Computed values

1. rhombohedral Tb₅Se₄ (space group R3̄m), (101̄7) face: r²SCAN surface formation energy 0.54 J/m²
2. monoclinic Rh₅B₂ (space group C2/c): r²SCAN shear elastic modulus 67 GPa, elastic modulus (E) 186 GPa
3. Sr2GaTaO6 (space group I4/m), (001) surface: r²SCAN+rVV10 (remark: from the mean of two faces 2.2 eV apart; about 1.9 eV more on a face of like energy) electron affinity χ from a semilocal functional 0.80 eV, ionisation energy I at the semilocal level 5.42 eV
4. monoclinic LaBi₃Ti₃O₁₂ (space group Pc): r²SCAN+rVV10 shear elastic modulus 62 GPa, elastic modulus (E) 155 GPa
5. Ag2BeSnTe4 (space group I-42m), (110) surface: r²SCAN surface formation energy 0.31 J/m²
6. tetragonal Co₆AlGe (space group P4/mmm): PBEsol volume 11.0 Å³ per atom
7. tetragonal Na₄SnSe₄ (space group P4̄2₁c), V(Se)×: r²SCAN vacancy-induced change in total magnetic moment 0.00 Bohr magnetons
8. CaAg2Ga (space group Pnma): r²SCAN formation energy -0.33 eV atom⁻¹
9. Heusler ScCu2In (space group Fm-3m): r²SCAN ρ 7.40 g/cm^3, decomposition energy (negative if stable) 9 meV/atom, E_coh per atom 3.91 eV atom⁻¹, total density of states (TDOS) at E_F 0.36 per eV per atom
10. wolframite-type MgMoO4 (space group P2/c), (010) surface: r²SCAN+U H₂O adsorption energy at a metal or metalloid cation site -0.89 eV, CO adsorption energy at a metal or metalloid cation site -0.31 eV, cation-site adsorption energy of CO relative to that of H₂O 0.58 eV
11. Mg3ZnS4 (space group Pmn21), (210) surface: r²SCAN surface formation energy 0.59 J/m²
12. AgSn4Se8 (space group R-3m), (0001) surface: RPBE (remark: relaxed again to a c axis 8% longer than its try's) CO adsorption energy (RPBE) -0.50 eV, COOH adsorption energy (RPBE) 0.48 eV, DFT-RPBE adsorption energy of CO relative to that of COOH -0.98 eV